First-principles data

formula & case & method & remark & result \\
\hline
amorphous Al2O3 with 7.2 OH per nm² & reaction O-H* + MoO2Cl2 → O-MoO2Cl* + HCl at a full inhibitor layer of CF3COOH (bound by CF3COOH + OH* → C2O2F3* + H2O; 3.6 per nm²), 1.11 nm² cell, gas at 10 Pa & transition-state theory on r²SCAN+rVV10 & not checked against measurements; an unconfirmed saddle; one patch of a glass that a learned potential made; other bonds change too; the slab has a lower form; with estimated vibrations & log10 of the net rate per site in s⁻¹, ignoring competing reactions (250 °C) -7.0; log10 of the net rate per site in s⁻¹, ignoring competing reactions (400 °C) -5.6; log10 of the net rate per site in s⁻¹, ignoring competing reactions (550 °C) -4.7 \\
bare W(110) & reaction Ru(tmm)(CO)3 → Ru(tmm)(CO)2* + CO* (Ru(tmm)(CO)3 = tricarbonyl(trimethylenemethane)ruthenium) at a full inhibitor layer of trimethoxy(propyl)silane (bound by Si(nPr)(OMe)3 → SiC5H13O2* + CH2O* + ½ H2; 2.0 per nm²), 1.48 nm² cell, gas at 10 Pa & transition-state theory on rev-vdW-DF2//r²SCAN+rVV10 & not checked against measurements; a spectator ligand has slipped on or left its metal; from a constrained structure, not a true saddle; other bonds change too; the inhibitors move aside, over an unknown barrier; the product can fall back, so it assumes a further step that takes 1 s; the top may be a constrained point on the way into the layer; with estimated vibrations & log10 of the net rate per site in s⁻¹, ignoring competing reactions (150 °C) -19.1; log10 of the net rate per site in s⁻¹, ignoring competing reactions (250 °C) -16.8; log10 of the net rate per site in s⁻¹, ignoring competing reactions (350 °C) -16.7 \\
Mo (110), bare & reaction Hf(NMe2)4 → Hf(NMe2)3* + NMe2* (Hf(NMe2)4 = tetrakis(dimethylamido)hafnium), 1.12 nm² cell, gas at 10 Pa & transition-state theory on optB88-vdW//r²SCAN+rVV10 & r2SCAN+rVV10 missed its lab check on sticking probabilities; a higher saddle may lie on the way; the product can fall back, so it assumes a further step that takes 1 s; with estimated vibrations & log10 of the net rate per site in s⁻¹, ignoring competing reactions (150 °C) 2.9; log10 of the net rate per site in s⁻¹, ignoring competing reactions (250 °C) 2.4; log10 of the net rate per site in s⁻¹, ignoring competing reactions (350 °C) 2.1; log10 of the net rate per site in s⁻¹, ignoring competing reactions (450 °C) 1.8 \\
amorphous SiO2 with 4.1 OH per nm² & reaction O-H* + Ru(EtCp)(NC4H4) → O-Ru(NC4H4)* + EtCpH (Ru(EtCp)(NC4H4) = (ethylcyclopentadienyl)(pyrrolyl)ruthenium), 1.45 nm² cell, gas at 10 Pa & transition-state theory on ωB97M-V//r²SCAN+rVV10 & r2SCAN+rVV10 missed its lab check on sticking probabilities; a lower path may exist; an upper limit; one patch of a glass that a learned potential made; the adsorbed and transition states count from slightly different forms of the surface; the product can fall back, so it assumes a further step that takes 1 s; the reference surface relaxed to a lower form; the slab has a lower form; with estimated vibrations & log10 of the net rate per site in s⁻¹, ignoring competing reactions (150 °C) -20.4; log10 of the net rate per site in s⁻¹, ignoring competing reactions (250 °C) -14.4; log10 of the net rate per site in s⁻¹, ignoring competing reactions (350 °C) -11.7; log10 of the net rate per site in s⁻¹, ignoring competing reactions (450 °C) -9.8 \\
amorphous HfO$_2$ surface with an OH density of 6.7 nm⁻² & reaction [C2F3O2]* + HfCp(NMe2)3 → NMe2* + [C2F3O2]Hf(C5H5)(NMe2)2* (HfCp(NMe2)3 = (cyclopentadienyl)tris(dimethylamido)hafnium) at a full inhibitor layer of CF3COOH (bound by CF3COOH + OH* → C2O2F3* + H2O; 4.2 per nm²), 1.19 nm² cell, gas at 10 Pa & transition-state theory on rev-vdW-DF2//r²SCAN+rVV10 & not checked against measurements; an unconfirmed saddle; one patch of a glass that a learned potential made; the product can fall back, so it assumes a further step that takes 1 s; with estimated vibrations & log10 of the net rate per site in s⁻¹, ignoring competing reactions (150 °C) -18.1; log10 of the net rate per site in s⁻¹, ignoring competing reactions (250 °C) -18.0; log10 of the net rate per site in s⁻¹, ignoring competing reactions (350 °C) -18.0 \\
Ru (0001), bare & reaction Hf(NMe2)4 → C8H23HfN4* + H* (by C-H scission; Hf(NMe2)4 = tetrakis(dimethylamido)hafnium) at a full inhibitor layer of 1,2,4-triazole (bound by triazole → C2H3N3*; 3.8 per nm²), less one molecule per cell,, 1.57 nm² cell, gas at 10 Pa & transition-state theory on rev-vdW-DF2//r²SCAN+rVV10 & not checked against measurements; an unconfirmed saddle; assumes that the H is carried off; with estimated vibrations & log10 of the net rate per site in s⁻¹, ignoring competing reactions (150 °C) -2.1; log10 of the net rate per site in s⁻¹, ignoring competing reactions (250 °C) -3.0; log10 of the net rate per site in s⁻¹, ignoring competing reactions (350 °C) -3.6 \\
amorphous Si$_3$N$_4$ bearing 4.3 fluorine atoms and 4.3 NH groups per square nanometer & reaction N-H* + Hf(NMe2)4 → N-Hf(NMe2)3* + HNMe2 (Hf(NMe2)4 = tetrakis(dimethylamido)hafnium), 1.16 nm² cell, gas at 10 Pa & transition-state theory on ωB97M-V//r²SCAN+rVV10 & r2SCAN+rVV10 missed its lab check on sticking probabilities; crowded by its periodic images; its edge-sharing tetrahedra may be unusually reactive; one patch of a glass that a learned potential made; the slab has a lower form; with estimated vibrations & log10 of the net rate per site in s⁻¹, ignoring competing reactions (150 °C) 3.6; log10 of the net rate per site in s⁻¹, ignoring competing reactions (250 °C) 1.8; log10 of the net rate per site in s⁻¹, ignoring competing reactions (350 °C) 0.6; log10 of the net rate per site in s⁻¹, ignoring competing reactions (450 °C) -0.3 \\
amorphous TiO$_2$ surface with an OH density of 4.1 nm⁻² & reaction C4H9S* → C4H8 + S* + H* at a full inhibitor layer of butanethiol (bound by BuSH + OH* → C4H9S* + H2O; 2.7 per nm²), 1.46 nm² cell & transition-state theory on HSE06-D3(BJ)//r²SCAN+rVV10 & r2SCAN+rVV10 missed its lab check on layers' densities and losses; one patch of a glass that a learned potential made; other bonds change too; the loss may only thin the layer; with estimated vibrations & log10 of the net rate per site in s⁻¹, ignoring competing reactions (150 °C) -14.3; log10 of the net rate per site in s⁻¹, ignoring competing reactions (250 °C) -9.2; log10 of the net rate per site in s⁻¹, ignoring competing reactions (350 °C) -5.7; log10 of the net rate per site in s⁻¹, ignoring competing reactions (450 °C) -3.1 \\
amorphous WO$_3$ with 4.1 × 10¹⁴ OH/cm² (model of W native oxide) & reaction O-H* + MoO2Cl2 → O-MoO2Cl* + HCl at a full inhibitor layer of (dimethylamino)trimethylsilane (bound by SiMe3(NMe2) + H* → SiC3H9* + C2H7N; 2.7 per nm²), 1.46 nm² cell, gas at 10 Pa & transition-state theory on ωB97M-V//r²SCAN+rVV10 & not checked against measurements; from a constrained structure, not a true saddle; one patch of a glass that a learned potential made; the products lie above the transition state; with estimated vibrations & log10 of the net rate per site in s⁻¹, ignoring competing reactions (250 °C) -9.9; log10 of the net rate per site in s⁻¹, ignoring competing reactions (400 °C) -7.6; log10 of the net rate per site in s⁻¹, ignoring competing reactions (550 °C) -6.3 \\
hydroxylated monoclinic ZrO$_2$($\bar{1}$11) with 4.5 bridging OH nm⁻² & reaction O-H* + MoCl5 → O-MoCl4* + HCl at a full inhibitor layer of butanethiol (bound by BuSH + OH* → C4H9S* + H2O; 3.0 per nm²), 1.33 nm² cell, gas at 10 Pa & transition-state theory on r²SCAN+rVV10 & not checked against measurements; from a constrained structure, not a true saddle; with estimated vibrations & log10 of the net rate per site in s⁻¹, ignoring competing reactions (250 °C) -4.0; log10 of the net rate per site in s⁻¹, ignoring competing reactions (400 °C) -0.1; log10 of the net rate per site in s⁻¹, ignoring competing reactions (550 °C) 2.1 \\
Pt (111), bare & reaction [C4H9S]* + MoO2Cl2 → Cl* + [C4H9S]MoO2Cl at a full inhibitor layer of butanethiol (bound by BuSH → C4H9S* + ½ H2; 5.4 per nm²), 1.67 nm² cell, gas at 10 Pa & transition-state theory on rev-vdW-DF2//r²SCAN+rVV10 & not checked against measurements; from a constrained structure, not a true saddle; the top may be a constrained point on the way into the layer; with estimated vibrations & log10 of the net rate per site in s⁻¹, ignoring competing reactions (250 °C) -16.5; log10 of the net rate per site in s⁻¹, ignoring competing reactions (400 °C) -12.9; log10 of the net rate per site in s⁻¹, ignoring competing reactions (550 °C) -10.6 \\
amorphous Ta$_2$O$_5$ surface with an OH density of 4.7 nm⁻² & reaction C5H13O2Si* + H2O → C5H14O3Si + H* at a full inhibitor layer of trimethoxy(propyl)silane (bound by Si(nPr)(OMe)3 + H* → SiC5H13O2* + CH4O; 1.6 per nm²), 1.27 nm² cell, gas at 10 Pa & transition-state theory on r²SCAN+rVV10 & this method missed its lab check on layers' densities and losses; one patch of a glass that a learned potential made; other bonds change too; the loss may only thin the layer; the slab has a lower form; with estimated vibrations & log10 of the net rate per site in s⁻¹, ignoring competing reactions (150 °C) -21.2; log10 of the net rate per site in s⁻¹, ignoring competing reactions (250 °C) -17.0; log10 of the net rate per site in s⁻¹, ignoring competing reactions (350 °C) -14.1; log10 of the net rate per site in s⁻¹, ignoring competing reactions (450 °C) -12.0 \\
Cu (111), bare & reaction benzotriazole → C6H4N3* + H* (by N-H scission), 0.88 nm² cell, gas at 10 Pa & transition-state theory on optB88-vdW//r²SCAN+rVV10 & r2SCAN+rVV10 missed its lab check on sticking probabilities; assumes that the H is carried off & log10 of the net rate per site in s⁻¹, ignoring competing reactions (150 °C) 1.5; log10 of the net rate per site in s⁻¹, ignoring competing reactions (250 °C) 1.2; log10 of the net rate per site in s⁻¹, ignoring competing reactions (350 °C) 1.0; log10 of the net rate per site in s⁻¹, ignoring competing reactions (450 °C) 0.8 \\
bare TiN(100) slab & reaction HBpin → C6H12BO2* + H* (by C-H scission, on the surface's metal atoms; HBpin = pinacolborane), 1.16 nm² cell, gas at 10 Pa & transition-state theory on rev-vdW-DF2//r²SCAN+rVV10 & this method missed its lab check on sticking probabilities; assumes that the H is carried off; with estimated vibrations & log10 of the net rate per site in s⁻¹, ignoring competing reactions (150 °C) -10.9; log10 of the net rate per site in s⁻¹, ignoring competing reactions (250 °C) -7.3; log10 of the net rate per site in s⁻¹, ignoring competing reactions (350 °C) -6.4; log10 of the net rate per site in s⁻¹, ignoring competing reactions (450 °C) -5.7 \\
Si(100)-(2×1), with one Cl on each dimer atom & reaction MoO2Cl2 → MoOCl* + O* + Cl* (in which further bonds part too, opening one of the surface's Si-Si bonds, with one of its O inserted into a bond of the surface), 1.18 nm² cell, gas at 10 Pa & transition-state theory on rev-vdW-DF2//r²SCAN+rVV10 & this method missed its lab check on sticking probabilities; a lower path may exist; a structure isn't fully relaxed; its electronic state is in doubt; other bonds change too; the product can fall back, so it assumes a further step that takes 1 s; the saddle may be that of another motion; with estimated vibrations & log10 of the net rate per site in s⁻¹, ignoring competing reactions (150 °C) -28.6; log10 of the net rate per site in s⁻¹, ignoring competing reactions (250 °C) -25.8; log10 of the net rate per site in s⁻¹, ignoring competing reactions (350 °C) -23.9; log10 of the net rate per site in s⁻¹, ignoring competing reactions (450 °C) -22.5 \\
Cu$_2$O(100) with 5.6 bridging OH/nm² (model of native copper oxide) & reaction Hf(OtBu)4 → Hf(OtBu)3* + OtBu* (with further changes of bonds; Hf(OtBu)4 = tetrakis(tert-butoxo)hafnium), 1.43 nm² cell, gas at 10 Pa & transition-state theory on HSE06-D3(BJ)//r²SCAN+rVV10 & r2SCAN+rVV10 missed its lab check on sticking probabilities; crowded by its periodic images; includes a rearrangement of the surface; other bonds change too; the product can fall back, so it assumes a further step that takes 1 s; with estimated vibrations & log10 of the net rate per site in s⁻¹, ignoring competing reactions (150 °C) -0.9; log10 of the net rate per site in s⁻¹, ignoring competing reactions (250 °C) -4.4; log10 of the net rate per site in s⁻¹, ignoring competing reactions (350 °C) -6.8; log10 of the net rate per site in s⁻¹, ignoring competing reactions (450 °C) -8.5 \\